Computed values

formula	symmetry	system	method	remark	electron effective mass [m_e]	observed
BaSr$_2$Sc$_4$O$_9$	R$\bar{3}$m, rhombohedral	-	DFT-PBEsol	-	0.60	-
Ta$_3$NbO$_{10}$	Cm, monoclinic	biaxial ε$_∥$ = -0.8%, (001) plane	DFT-r2SCAN	doubtful	0.57	-
Mg3LuSc2N3O3	C2/m	-	DFT-PBEsol	-	0.19	-
B$_5$PAs$_3$Sb	R3m, rhombohedral	-	GFN1-xTB (tight binding)	-	0.38	-
perovskite RbCaH$_3$	-	-	TPSS	-	0.51	-
Hg$_2$Zn$_5$S$_5$Se$_2$	R3m, rhombohedral	biaxial ε$_∥$ = +0.8%, (0001) plane	DFT-PBEsol	-	0.09	-
ZrS$_2$	P6$_3$mc, hexagonal	-	DFT (LDA)	-	0.58	-
RbBrCl$_2$	R$\bar{3}$m, rhombohedral	biaxial ε$_∥$ = +1%, (0001) plane	DFT (LDA)	-	0.89	-
C4H16B5NO11	P1	+1.5% biaxial strain in the (001) plane, other dimensions held	PBEsol+D3	-	0.73	-
LiCuAlGaSe4	Ama2	-	DFT-PBEsol	-	0.11	-
K$_2$Cu$_2$STe	Amm2, orthorhombic	using the Rb$_2$Cu$_2$STe cell parameters	DFT-r2SCAN	-	0.39	-
HZn2PO5	P-1	-	PBEsol+D3	-	0.42	-
monoclinic ZrO2	P21/c	+1.5% shear strain between [010] and [100]	DFT-r2SCAN	-	1.57	-
CaSnNb2O8	I-4m2	-	DFT-PBEsol	-	0.85	-
α-SrSiO3	C2/c	+1.2% uniaxial strain along [010]	DFT-r2SCAN	-	0.47	-
AlBiSe	Pnma	-	DFT-r2SCAN	-	0.41	-
GeH$_4$	I$\bar{4}$3m, cubic	at 1 GPa	DFT (LDA)	-	0.69	-
4H-SiC	-	+3% shear deformation between [1$\bar{1}$00] and [11$\bar{2}$0]	MS2	-	0.35	unstrained SiC (4H, P63mc): electron mass = 0.36 m_e (300 K)
WCl$_6$	R$\bar{3}$, rhombohedral	-	GLLB-SC	doubtful	1.63	-
In$_6$WO$_{12}$	R$\bar{3}$, rhombohedral	uniaxially strained by +1.2% along [0001]	TPSS	-	0.23	-
Cu$_2$CdSiSe$_2$Te$_2$	C2, monoclinic	-	LAK	-	0.13	-
Cs$_2$AuH$_5$	I4mm, tetragonal	biaxial ε$_∥$ = -3%, (001) plane	MS2	-	0.73	-
C7H3ClN2O2	P-1	at 1.5 GPa	r2SCAN+D3(BJ)	doubtful	7.51	-
C$_{28}$H$_{24}$N$_2$O$_4$S$_4$	P$\bar{1}$, triclinic	at 1 GPa	rVV10	doubtful: the cell isn't fully relaxed	1.83	-